Computed values

r²SCAN predicts that a random solid solution of Pt3In0.5Zn0.5 in Pm-3m has a mean nearest neighbour distances (Pt–In) of 2.82 Å and a mean nearest neighbour distances (Pt–Zn) of 2.77 Å.

r²SCAN predicts that a neutral Ca vacancy in orthorhombic Ca2CdP2 in Cmc2_1 (4a site (0, 0.2, 0.35), Ca-rich conditions) has a defect formation energy of 4.10 eV.

r²SCAN predicts that the (001) surface plane of monoclinic Ba6Ag2N in P2_1/c (top layer Ba, then 2 Ag) has a work function of 2.33 eV.

r²SCAN gives the (100) surface plane of triclinic Bi2S6O21 in P-1 (top layer 2 O (out of SO2), then O (out of SO), O, S (out of SO), S (out of SO2) and 2 O) a filled surface states above valence top of 0.16 eV, an empty surface states below conduction bottom of 0.27 eV and a tensile surface stress averaged over directions of 0.4 N/m.

r²SCAN+rVV10 with HSE06 band edges predicts that a Be vacancy in cubic Zn3BeTe4 in P-43m (defect formation energy minimized over growth conditions) (remark: further charges may be stable) has a formation energy with Fermi level at valence band top (charge -1) of 1.93 eV and a formation energy with Fermi level at valence band top (charge -2) of 2.51 eV.

r²SCAN gives Ga2V3O8 in Cmce an energy of formation of -2.41 eV/atom.

r²SCAN with HSE06 band edges gives S on P's site in Sr3P14 in P21/c (site 4e at 0.43 0.55 0.82, in the growth that favours it most) (remark: further charges may be stable) a formation energy with Fermi level at valence band top (charge +1) of 0.61 eV, a formation energy with Fermi level at valence band top (charge 0) of 2.12 eV and a formation energy with Fermi level at valence band top (charge -1) of 3.85 eV.

r²SCAN with HSE06 band edges predicts that Al on Si's site in Mg2Si in Fm-3m (in the growth that favours it most) has a formation energy with Fermi level at valence band top (charge 0) of 1.18 eV and a formation energy with Fermi level at valence band top (charge -1) of 1.29 eV.

HSE gives Na incorporated on the Cu sublattice paired with N incorporated on the O sublattice in cubic Cu2O in Pn-3m a binding energy (positive if they attract) (N_O(0) + Na_Cu(0) → N_O–Na_Cu(0)) of -0.33 eV and a binding energy (positive if they attract) (N_O(-1) + Na_Cu(0) → N_O–Na_Cu(-1)) of -0.89 eV.

r²SCAN predicts that the (10-1) surface plane of monoclinic Sc2Se2S in C2/m (top layer Sc2Se2S, then Sc2Se2S, from the bulk band edges) has an electron affinity of 4.55 eV.

HSE gives an Al vacancy in zinc blende AlAs (remark: v_Al can rearrange into a lower defect; shallow levels aren't counted) a lowest stable charge of -3 e.

r²SCAN with HSE06 band edges predicts that Y(CN2)F in P21/m has a p type limit above valence band of 2.10 eV and a n type limit below conduction band of 0.42 eV.